DFT results

Crystal; Theory; n-type Schottky barrier [eV]
TiAl (101)–Sc₂O₃ (110) interface; r2SCAN+rVV10 with HSE06 band edges; 1.17